Simulation summary

BiScO$_{3}$ (bismuth scandate) (Pcca) by HSE -> computed minimum direct band gap 3.43 eV, computed band gap including spin-orbit coupling 3.22 eV, computed min. direct gap (incl. SOC) 3.22 eV